{"compound": "a-InGaZnO₄ model prepared by cooling at 3 K/ps", "system": "O atom (bonded to 4 In at 2.05 to 2.29 Å), pristine structure from quench run 4", "method": "r²SCAN with semicore states", "remark": "such values missed their lab check; a learned potential made the glass", "nuclear quadrupole coupling constant C_Q of ¹⁷O [MHz]": -1.57}